O dangling bond with two Hf back bonds close to the interface of amorphous HfO2 on monolayer WS2, at a depth of 1.2 Å in amorphous HfO2 from interface 1 | HISS (remark: one site in one model; shallow levels aren't counted) | equilibrium charge state at EF = E_VBM of monolayer WS2: 0.00 e | lowest-energy charge state when the Fermi level is at the conduction band edge of the WS2 monolayer: -1 e